With r²SCAN+rVV10, we obtain for cubic Mn7Rh8Sb in Pm-3m a magnetic moment of 1.9 μB/atom.
Calculations on Mn3GeP4 in Cm with DFT-r2SCAN yield a shear elastic modulus of 14 GPa and a modulus of elasticity of 39 GPa.
Calculations on orthorhombic NaRuO3 in Imma with DFT-r2SCAN yield a site magnetic moment (max.) of 1.29 Bohr magnetons, a saturation magnetisation μ_0M_s of 0.00 T and an E(lowest non-FM order) − E(FM) of -154 meV per magnetic atom.
Calculations on monoclinic Co3Se4 with DFT-r2SCAN yield a theoretical density of 6.92 g/cm3, an energy relative to the most stable decomposition products of 36 meV/atom, a cohesive energy of 3.77 eV/atom and a DOS(EF) of 0.10 per eV per atom. When Co3Se4 (bornhardtite, Fd-3m) is measured, the density is 6.17 g/cm³.